{"compound": "Ba₂InSn₂", "space_group": "C2/m, no. 12", "method": "r²SCAN", "CIELAB lightness L*": 77, "a* (CIELAB colour)": 0.00, "b* value": -2, "CIELAB chroma C*": 2}
{"compound": "Ba₂RhAuZn₆", "space_group": "Fm3̄m, no. 225", "method": "r²SCAN", "CIELAB lightness L*": 73, "a* (CIELAB colour)": 2, "b* value": -11, "CIELAB chroma C*": 11}
{"compound": "ScTiNi₄", "space_group": "F4̄3m, no. 216", "method": "r²SCAN", "CIELAB lightness L*": 85, "a* (CIELAB colour)": 4, "b* value": 7, "CIELAB chroma C*": 8}
{"compound": "LaNiZnSn₂", "space_group": "P4/nmm, no. 129", "method": "r²SCAN", "CIELAB lightness L*": 76, "a* (CIELAB colour)": 3, "b* value": -1, "CIELAB chroma C*": 3}
{"compound": "Sr4TlSn3", "space_group": "Pmm2", "method": "r²SCAN", "CIELAB lightness L*": 75, "a* (CIELAB colour)": -3, "b* value": 1, "CIELAB chroma C*": 3}
{"compound": "C15 NbCr₂", "space_group": "Fd3̄m, no. 227", "method": "r²SCAN", "CIELAB lightness L*": 85, "a* (CIELAB colour)": -3, "b* value": 3, "CIELAB chroma C*": 4}
{"compound": "CaMgAuAl", "space_group": "Cmc21", "method": "r²SCAN", "CIELAB lightness L*": 78, "a* (CIELAB colour)": 0.00, "b* value": -5, "CIELAB chroma C*": 5}
{"compound": "BaAg2Au9", "space_group": "R-3m", "method": "r²SCAN", "CIELAB lightness L*": 80, "a* (CIELAB colour)": 1, "b* value": 11, "CIELAB chroma C*": 11}
{"compound": "Ca₂Ag₄In₃", "space_group": "Cmce, no. 64", "method": "r²SCAN", "CIELAB lightness L*": 88, "a* (CIELAB colour)": -1, "b* value": 6, "CIELAB chroma C*": 6}
{"compound": "Ca₅AgGa₂", "space_group": "I4/mcm, no. 140", "method": "r²SCAN", "CIELAB lightness L*": 86, "a* (CIELAB colour)": -3, "b* value": 2, "CIELAB chroma C*": 4}
{"compound": "Ca2Cu4GaSn3", "space_group": "P-4m2", "method": "r²SCAN", "CIELAB lightness L*": 80, "a* (CIELAB colour)": 5, "b* value": 17, "CIELAB chroma C*": 18}
{"compound": "La₃SnS₂", "space_group": "Immm, no. 71", "method": "r2SCAN+rVV10", "CIELAB lightness L*": 65, "a* (CIELAB colour)": -1, "b* value": 1, "CIELAB chroma C*": 1}